Computed values

formula	space group	functional	enthalpy of formation [eV/atom]
Cr2NiIr8	C2/m	r²SCAN	-0.11
La1 Mg1 Zn1	P-62m	r²SCAN	-0.28
Au7 Sn3	C2/m	r²SCAN	-0.03
LaSb2O6	P-31m	r²SCAN	-2.08
In1 Pd3 Sn2	Cmcm	r²SCAN	-0.49
Mg6Rh5Sn	Immm	r²SCAN	-0.48
Ge2 Sc4 Sn1	I-42d	r²SCAN	-0.84
Cl6 Cu2 Fr2 Na1	C2/m	r2SCAN+rVV10	-1.56
La5AuS4	C2/m	r2SCAN+rVV10	-2.10
B2 Ir5 Mg1 Sc2	P4/mbm	r²SCAN	-0.85
Au1 Ga4 Ni3 Y2	P-4m2	r²SCAN	-0.61
Ag1 Cd2 Ga1 S2 Se2	Pm	r2SCAN+rVV10	-0.56
GdInPo2	R-3m	r2SCAN+rVV10	-0.88
Ni4 S4 Ti1	I-42m	r²SCAN	-0.64
NdOs2B2	Fddd	r²SCAN	-0.51
Ga1 Rh6 Sc5	Immm	r²SCAN	-1.04